CoCl3 in R-3, freestanding sheet, 2 layers | HSE12s | ionization potential 8.50 eV
TiMnFeAl in F-43m | r2SCAN (remark: doubtful) | reflectivity R(λ = 589 nm) 47.73 % | index of refraction at 193 nm 1.308